First-principles data

InGaZnO₄ (amorphous), In atom (bonded to 6 O at 2.12 to 2.21 Å), quenched, defect-free, sample ID 8 / r²SCAN with semicore states (remark: such values missed their lab check, which had only other elements; a learned potential made the glass) / ¹¹⁵In NMR quadrupolar coupling parameter C_Q: 133 MHz
In₂O₃ (amorphous), In atom (bonded to 5 O at 2.04 to 2.18 Å), quenched, defect-free, sample ID 2 / r2SCAN (remark: such values missed their lab check, which had only other elements; a learned potential made the glass) / ¹¹⁵In NMR quadrupolar coupling parameter C_Q: 265 MHz / asymmetry parameter of the nuclear quadrupole interaction: 0.40
amorphous 3:1:1 indium-gallium-zinc oxide, In atom (bonded to 6 O at 2.07 to 2.29 Å), quenched, defect-free, sample ID 1 / r2SCAN (remark: such values missed their lab check, which had only other elements; a learned potential made the glass) / ¹¹⁵In NMR quadrupolar coupling parameter C_Q: 140 MHz / asymmetry parameter of the nuclear quadrupole interaction: 0.89
a-InGaO (In:Ga = 1:1), In atom (with a share of the trapped electrons; neighbours O at 2.10, 2.15, 2.19 and 2.30 Å; nearest metal In at 2.91 Å; 2.0 Å from the defect) at an O vacancy holding one H (charge -1; as H on metal; the missing O was bonded to 3 In and 1 Ga; nearest metals In at 2.0 Å, Ga at 2.1 Å, In at 2.2 Å, In at 2.4 Å and Ga at 3.2 Å) / HSE06 on r²SCAN geometries (remark: such values missed their lab check, which had only other elements; a learned potential made the glass; it may ionize in a larger cell; metals trap two of the electrons, and in HSE06 such forms are almost never as stable as charge +1) / ¹¹⁵In NMR quadrupolar coupling parameter C_Q: 192 MHz / asymmetry parameter of the nuclear quadrupole interaction: 0.79
amorphous In-Ga-Zn oxide (In:Ga:Zn = 2:1:1), In atom (bonded to 6 O; 2.71 Å from the defect) at interstitial H (charge -1; as H on metal; nearest metals In at 1.8 Å, Ga at 2.6 Å, Zn at 2.7 Å, Zn at 2.7 Å and In at 2.7 Å) / r2SCAN (remark: such values missed their lab check, which had only other elements; a learned potential made the glass; usually not the lowest form at this charge; includes a lasting rearrangement of the glass) / ¹¹⁵In NMR quadrupolar coupling parameter C_Q: -179 MHz / asymmetry parameter of the nuclear quadrupole interaction: 0.49
amorphous 10:1:1 indium-gallium-zinc oxide, In atom (bonded to 5 O at 2.05 to 2.20 Å), quenched, defect-free, sample ID 2 / LAK on r²SCAN geometries (remark: such values missed their lab check, which had only other elements; a learned potential made the glass; the sign means little, as η is near 1) / ¹¹⁵In NMR quadrupolar coupling parameter C_Q: 212 MHz
amorphous 5:1:3 indium-gallium-zinc oxide, In atom (bonded to 5 O and 1 H; to 6 O without the defect; 2.06 Å from the defect) at an O vacancy holding one H (charge +1; as H on metal; the missing O was bonded to 2 In and 1 Zn; nearest metals In at 2.1 Å, In at 2.1 Å, Zn at 2.2 Å, In at 3.2 Å and Zn at 3.2 Å) / r2SCAN (remark: such values missed their lab check, which had only other elements; a learned potential made the glass) / ¹¹⁵In NMR quadrupolar coupling parameter C_Q: -136 MHz / asymmetry parameter of the nuclear quadrupole interaction: 0.46
amorphous 3:1:2 indium-gallium-zinc oxide, In atom (bonded to 6 O at 2.14 to 2.37 Å), quenched, defect-free, sample ID 5 / r²SCAN with semicore states (remark: such values missed their lab check, which had only other elements; a learned potential made the glass; the sign means little, as η is near 1) / ¹¹⁵In NMR quadrupolar coupling parameter C_Q: -206 MHz